Simulation summary

compound; system; functional; remark; percolation barrier for migration, referenced to the deepest site, charge +1 [eV]
interstitial H in amorphous In-Ga-Zn-O with an In:Ga:Zn atomic ratio of 2:2:1; independent structural model 7 with 168 atoms; DD-PBE0; "a learned potential made the glass; the activation energy is too high, to judge by measurements"; 1.14
amorphous indium silicon oxide (In:Si = 14:1 in atomic ratio) with interstitial hydrogen; independent structural model 2 with 152 atoms; DD-PBE0; "a learned potential made the glass; the activation energy is too high, to judge by measurements on In-Ga-Zn oxides"; 1.28
amorphous indium tin oxide (In:Sn = 9:1 in atomic ratio) with interstitial hydrogen; independent structural model 1 with 153 atoms; HISS; "a learned potential made the glass; the activation energy is too high, to judge by measurements on In-Ga-Zn oxides"; 1.61
interstitial H in amorphous In-Ti oxide (In:Ti = 5:1); 155-atom sample no. 1; HSE06 hybrid DFT; "a learned potential made the glass; the activation energy is too high, to judge by measurements on In-Ga-Zn oxides; the highest saddle's energy is only estimated"; 1.50